detailed balance with unit sticking on rev-vdW-DF2 run on cyclo[CH2CH2CHCHCHCHCHCH] adsorbed on Al/Cu-terminated η2-CuAl(001) (axes b < c < a) (remark: this method missed its lab check on binding energies) finished: log10 of the desorption rate constant in s⁻¹ (200 °C) = -9.5, log10 of the desorption rate constant in s⁻¹ (300 °C) = -4.6, log10 of the desorption rate constant in s⁻¹ (400 °C) = -1.3
detailed balance with unit sticking on RPBE//rev-vdW-DF2 run on CO adsorbed on the Al-terminated NiAl(100) surface (remark: the same calculation in rev-vdW-DF2 missed its lab check on binding energies) finished: log10 of the desorption rate constant in s⁻¹ (200 °C) = 5.6, log10 of the desorption rate constant in s⁻¹ (300 °C) = 7.6, log10 of the desorption rate constant in s⁻¹ (400 °C) = 8.9
detailed balance with unit sticking on rev-vdW-DF2 run on N,N'-dimethylacetamidinate complex Al(Me-amd)(C₂H₅)₂ adsorbed on the Al-terminated (100) surface of RuAl, Me-amd: N,N'-dimethylacetamidinate (remark: this method missed its lab check on binding energies) finished: log10 of the desorption rate constant in s⁻¹ (200 °C) = 2.0
detailed balance with unit sticking on r²SCAN+rVV10//rev-vdW-DF2 run on Ni(CH2CHCH2)Cp adsorbed on Al-terminated Ni2Al3(10-11) (remark: the same calculation in rev-vdW-DF2 missed its lab check on binding energies) finished: log10 of the desorption rate constant in s⁻¹ (200 °C) = 4.1, log10 of the desorption rate constant in s⁻¹ (300 °C) = 6.5, log10 of the desorption rate constant in s⁻¹ (400 °C) = 8.0
detailed balance with unit sticking on r²SCAN+rVV10//rev-vdW-DF2 run on Cu(dmap)2 adsorbed on Al-terminated θ-CuAl2(001), dmap: 1-dimethylamino-2-propoxide (remark: the same calculation in rev-vdW-DF2 missed its lab check on binding energies; a bond is so stretched that an adsorbate may be little more than its pieces) finished: log10 of the desorption rate constant in s⁻¹ (200 °C) = -33.2, log10 of the desorption rate constant in s⁻¹ (300 °C) = -24.0, log10 of the desorption rate constant in s⁻¹ (400 °C) = -17.6
detailed balance with unit sticking on optB88-vdW//rev-vdW-DF2 run on SiCl2F2 adsorbed on Ni/Si-terminated NiSi(010) (axes b < a < c) (remark: the same calculation in rev-vdW-DF2 missed its lab check on binding energies) finished: log10 of the desorption rate constant in s⁻¹ (200 °C) = 12.2, log10 of the desorption rate constant in s⁻¹ (300 °C) = 12.8, log10 of the desorption rate constant in s⁻¹ (400 °C) = 13.2
detailed balance with unit sticking on r²SCAN+rVV10//rev-vdW-DF2 run on CF₂O adsorbed on the Ir (100) facet (remark: the same calculation in rev-vdW-DF2 missed its lab check on binding energies) finished: log10 of the desorption rate constant in s⁻¹ (200 °C) = 7.9, log10 of the desorption rate constant in s⁻¹ (300 °C) = 9.4, log10 of the desorption rate constant in s⁻¹ (400 °C) = 10.5